Calculated properties

Q: What does B3LYP give for tetragonal spinel ZnMn<sub>2</sub>O<sub>4</sub> (remark: in its own antiferromagnetic order)?
A: The magnetic moment is 0.00 μB per atom.